H_i defect in amorphous Ga-Zn oxide, cation ratio Ga:Zn = 5:1, sample #2 (174 atoms), Fermi level at the CBM, relative to ½H2 / DD-PBE0 (remark: a learned potential made the glass; not checked against measurements) / E_f at the most stable site (q = +1): 0.47 eV
H_i defect in amorphous In-W oxide, cation ratio In:W = 5:1, sample #3 (165 atoms), Fermi level at the CBM, relative to ½H2 / HISS (remark: a learned potential made the glass; not checked against measurements) / E_f at the most stable site (q = +1): -0.42 eV / minimum E_form over sites (q = -1, non-hydride structures omitted at q = -1): 0.03 eV / most-stable-site formation energy (charge -1, OH plus two adjacent trapped electrons): -0.84 eV